Mo (Im-3m), Ag on Mo's site | RPBE on r2SCAN geometries (remark: not checked against measurements) | solution energy of Ag relative to bulk Ag: 1.97 eV
gas-phase reaction HN(CH3)2 + SiCl(OSiH3)3 → HCl + Si(OSiH3)3(N(CH3)2), second reactant: a molecular model of a chloride; surface modeled: silica | r2SCAN-D4//ωB97X-D3(BJ) (remark: not checked against measurements) | reaction enthalpy ΔH_r (298 K): 28.5 kJ/mol
hafnium monosilicide (HfSi) (Pnma), Si monovacancy | PBEsol + dilute-defect thermodynamics with r2SCAN vibrations (remark: the same calculation in r2SCAN missed its lab check on diffusion in compounds) | log10 of the equilibrium defect concentration per lattice site at 400 °C in the stoichiometric crystal: -17.0 | log10 of the equilibrium defect concentration per lattice site at 400 °C with 0.2 at.% excess Hf: -2.4 | log10 of the equilibrium defect concentration per lattice site at 400 °C with 0.2 at.% excess Si: -25.9
methylated amorphous SiO2 with 2.8 × 10¹⁴ Si-CH3/cm² and 1.4 × 10¹⁴ OH/cm² (SiOCH model), H2 adsorbed on a full inhibitor layer of CF3COOH (bound by CF3COOH + OH* → C2O2F3* + H2O; 0.7 per nm²), lateral cell area: 1.45 nm² | transition-state theory on r2SCAN+rVV10 (remark: this method missed its lab check on layers' densities and losses; one patch of a glass that a learned potential made; the slab may have a lower form) | lg(A/s⁻¹) for desorption of the undissociated molecule, T = 250 °C: 12.0 | log10 of the first-order rate constant for molecular desorption in s⁻¹ at 150 °C: 12.1 | log10 of the first-order rate constant for molecular desorption in s⁻¹ at 250 °C: 12.1 | log10 of the first-order rate constant for molecular desorption in s⁻¹ at 350 °C: 12.1 | log10 of the first-order rate constant for molecular desorption in s⁻¹ at 450 °C: 12.1
pseudomorphic Fe/Ir(110) | rev-vdW-DF2 (remark: the same calculation in r2SCAN+rVV10 missed its lab check on wetting) | formation energy per atom of monolayer 1 relative to the unstrained bulk metal (negative = wetting): -0.50 eV | differential formation energy per atom of monolayer 2 (reference: unstrained bulk metal): 0.33 eV | differential formation energy per atom of monolayer 3 (reference: unstrained bulk metal): -0.02 eV | areal energy cost of depositing the first monolayer from the bulk metal (negative if favorable): -0.76 J/m2 | E_b per atom at 1 ML vs. free atoms (positive = bound): 5.53 eV | E_buried − E_overlayer per film atom, for the first monolayer under the top substrate layer: 0.42 eV
an O vacancy near the interface of HfO2/SiO2 on Si(110), 0.6 Å into the amorphous SiO2 from interface 2, the first interface of SiO2 with HfO2, at a site bonded to 2 Hf + 1 Si | HISS (remark: one site in one model; a metastable level in HSE06; not converged with the cell's size; the same calculation in HSE06 missed its lab check) | Fermi energy relative to the Si VBM at which charge states +1 and 0 are equally stable: 0.84 eV
β-gallium sesquioxide, Co-for-Ga substitution, energetically preferred configuration in each charge state | DD-r2SCAN (remark: the supercell may bias an open shell's anisotropy; not checked against measurements) | sensitivity of the defect formation energy to biaxial tensile strain in the (001) plane, charge state +1, electron chemical potential at the VBM: 95 meV/% | dE_f/dε (uniaxial stress ∥ [100], tensile ε > 0, q = +1, E_F = E_VBM): 34 meV/%
formation of AlCl2 and HCl from AlCl3 and a free H atom via gas-phase abstraction | r2SCAN-D4//ωB97X-D3(BJ) (remark: the same calculation in ωB97M-V missed its lab check on activation energies; the saddle lies below the separated products) | activation enthalpy at 298 K relative to the separated reactants on the doublet surface: 35.5 kJ/mol
(10-14) NiCl2 surface, top Ni atom (originally bonded to 5 Cl) carrying 1 I (the surface has 1 Cl fewer), lateral cell area of 1.44 nm² | r2SCAN+rVV10 | Bader charge on Ni: 1.02 e | displacement of the Ni atom away from the surface: 0.07 Å | length of the shortest bond between Ni and a surface atom: 2.30 Å | number of remaining Ni–surface bonds: 4
the gas-phase abstraction AlH(CH3)2 + H → AlH(CH2)(CH3) + H2 | PW6B95-D3(BJ)//ωB97X-D3(BJ) (remark: the same calculation in ωB97M-V missed its lab check on activation energies) | activation enthalpy at 298 K relative to the separated reactants on the doublet surface: 20.1 kJ/mol
Si-terminated PtSi(011) surface with one Si atom at 5.1 Å depth replaced by Ta, indices refer to a cell with b < a < c | r2SCAN+rVV10 on rescaled rev-vdW-DF2 geometries (remark: the same calculation in rev-vdW-DF2 missed its lab check on pure metals) | substitutional formation energy E_form (Ta supplied by solid tantalum, Si removed to solid silicon): 1.95 eV
alpha-tin(II) oxide (P4/nmm), Nb-for-Sn substitution, best-case growth conditions for incorporation, μ_Nb = -3.07 eV and μ_Sn = 0 eV with the elemental standard states as zero | r2SCAN+rVV10 with HSE06 band edges (remark: an unsure finite-size correction; not checked against measurements) | defect formation energy ΔH_D,q (q = +2, E_F = E_V): 2.72 eV | defect formation energy ΔH_D,q (q = +1, E_F = E_V): 2.96 eV | midgap formation energy: 2.99 eV